Crystal, System, Theory, Remark, "ΔEB(Ga 1s, initial state) with respect to the pristine-film Ga average [eV]", Change in the atom's initial-state Ga 1s binding energy on introducing the defect [eV]
amorphous gallium zinc oxide with an atomic Ga:Zn ratio of 5:1, "Ga atom (with a share of the trapped electrons; neighbours O at 1.92, 1.92, 2.11 and 2.27 Å; nearest metal Ga at 2.43 Å; 1.69 Å from the defect) at an O vacancy holding one H (charge -1; as H on metal; the missing O was bonded to 3 Ga and 1 Zn; nearest metals Ga at 1.6 Å, Ga at 1.7 Å, Ga at 2.3 Å, Zn at 2.6 Å and Ga at 3.4 Å)", DFT (r2SCAN), "not checked against measurements; a learned potential made the glass; metals trap two of the electrons; without the cell's charged background, about 0.2 eV higher per unit of positive charge; with the core hole its sign may differ", -0.23, -0.32
amorphous In-Ga oxide (In:Ga = 1:5), "Ga atom (with a share of the trapped electrons; neighbours O at 1.86, 1.90 and 1.99 Å; nearest metal Ga at 2.41 Å; 3.02 Å from the defect) at interstitial H (charge -1; as a hydroxyl; nearest metals Ga at 2.6 Å, Ga at 2.7 Å, Ga at 2.8 Å, Ga at 2.9 Å and Ga at 3.0 Å)", DFT (r2SCAN), "not checked against measurements; a learned potential made the glass; metals trap two of the electrons, and in HSE06 such forms are almost never as stable as charge +1; includes a lasting rearrangement of the glass; without the cell's charged background, about 0.2 eV higher per unit of positive charge; with the core hole its sign may differ", -0.10, -0.16